First-principles data

[r2SCAN] Ca5Ni3 (space group I4/mcm): reflectance dip wavelength = 450 nm, reflectance at the dip = 53 %
[r2SCAN] Ca3Pd2Zn2As4 (space group P-3m1): reflectance dip wavelength = 520 nm, reflectance at the dip = 33 %
[r2SCAN] CuAuGa (space group P4_2/mmc): reflectance dip wavelength = 720 nm, reflectance at the dip = 62 %
[r²SCAN+rVV10] CsRb2Ag2Cl7 (space group I4/mmm): reflectance dip wavelength = 450 nm, reflectance at the dip = 1 %
[r2SCAN] AuZnAl (space group Fddd): reflectance dip wavelength = 390 nm, reflectance at the dip = 42 %
[r2SCAN] LiCoGa5 (space group P4/mmm): reflectance dip wavelength = 530 nm, reflectance at the dip = 59 %
[r2SCAN] SrRhCuAs2 (space group I-4m2): reflectance dip wavelength = 480 nm, reflectance at the dip = 33 %
[r2SCAN] Cu2Al (space group P-3m1): reflectance dip wavelength = 630 nm, reflectance at the dip = 39 %
[r2SCAN] Ag5Au6Zn (space group C2/m): reflectance dip wavelength = 420 nm, reflectance at the dip = 35 %
[r²SCAN+rVV10] Na2PdBr5 (space group Cmcm): reflectance dip wavelength = 410 nm, reflectance at the dip = 8 %
[r2SCAN] NbCu2Zn (space group P4/mmm): reflectance dip wavelength = 560 nm, reflectance at the dip = 47 %
[r²SCAN+rVV10] CoPtS4 (space group P2/m): reflectance dip wavelength = 720 nm, reflectance at the dip = 39 %
[r2SCAN] Ti4Mn3Ir (space group Pmmm): reflectance dip wavelength = 500 nm, reflectance at the dip = 51 %
[r²SCAN+rVV10] Ag2AuSnTe4 (space group I-42m): reflectance dip wavelength = 570 nm, reflectance at the dip = 20 %
[r2SCAN] Sc2InSn (space group P4/mmm): reflectance dip wavelength = 610 nm, reflectance at the dip = 47 %
[r2SCAN] PtGe (space group P63/mmc): reflectance dip wavelength = 590 nm, reflectance at the dip = 57 %
[r2SCAN] SrMgCu (space group P-62m): reflectance dip wavelength = 430 nm, reflectance at the dip = 50 %
[r2SCAN] Ti4CrRh3 (space group P4/mmm): reflectance dip wavelength = 580 nm, reflectance at the dip = 49 %
[r2SCAN] NiAuAl4 (space group P4/mmm): reflectance dip wavelength = 520 nm, reflectance at the dip = 23 %
[r²SCAN+U] CuSbTeO6 (space group P-31c): reflectance dip wavelength = 490 nm, reflectance at the dip = 9 %
[r2SCAN] SrRh6Sb4 (space group P-6m2): reflectance dip wavelength = 670 nm, reflectance at the dip = 49 %
[r2SCAN] YNi3Be2 (space group P6/mmm): reflectance dip wavelength = 410 nm, reflectance at the dip = 39 %
[r2SCAN] ZrPtAgIn (space group F-43m): reflectance dip wavelength = 560 nm, reflectance at the dip = 43 %
[r2SCAN] Sc6ZrS8 (space group Fm-3m): reflectance dip wavelength = 480 nm, reflectance at the dip = 4 %
[r2SCAN] Sc2ZrRu3 (space group P-3m1): reflectance dip wavelength = 740 nm, reflectance at the dip = 40 %
[r²SCAN+rVV10] InIr4Te8 (space group F-43m): reflectance dip wavelength = 570 nm, reflectance at the dip = 36 %
[r2SCAN] HfTiAs2Te2 (space group Imm2): reflectance dip wavelength = 530 nm, reflectance at the dip = 46 %
[r2SCAN] HfNb11 (space group Cmmm): reflectance dip wavelength = 540 nm, reflectance at the dip = 50 %
[r2SCAN] Y3Ni2Al6 (space group Im-3m): reflectance dip wavelength = 550 nm, reflectance at the dip = 50 %
[r2SCAN] Sr3Ag4Al4 (space group I-43m): reflectance dip wavelength = 400 nm, reflectance at the dip = 47 %
[r2SCAN] BaSr2Au4 (space group I-42d): reflectance dip wavelength = 600 nm, reflectance at the dip = 24 %
[r2SCAN] TiRhPdZn (space group F-43m): reflectance dip wavelength = 530 nm, reflectance at the dip = 45 %